Crystal	Space group	Method	Remark	Result
defect chalcopyrite mercury indium selenide	-	HSE06 + spin-orbit coupling	-	undoped Seebeck coefficient (900 K) -539 μV/K
BaZnPF	P4/nmm	r2SCAN + spin-orbit coupling	The undoped crystal's own electrons and holes change the coefficient by 10 μV/K or more up to 10¹⁸ per cm³ at 600 K and up to 10¹⁹ at 900 K, and the second set's often at heavier doping and lower temperature too. Those values hang on the gap, and on giving electrons and holes the same relaxation time. r2SCAN usually makes a gap too narrow. HSE06 gives these bands a gap of 1.19 eV	undoped Seebeck coefficient (600 K) -263 μV/K; undoped Seebeck coefficient (900 K) -166 μV/K